Q: What does r²SCAN give for Ta5 Tc3 (P4/mmm)?
A: The bare Drude plasma energy is 5.27 eV, the lowest unscreened intraband plasma energy over electric-field directions is 4.18 eV, the lowest plasmon frequency is 15.35 eV, the αs (opaque sample) is 42 %, the light transmittance τv of a 10 nm layer is 12 % and the spectral width of the indefinite-permittivity range is 0.00 eV.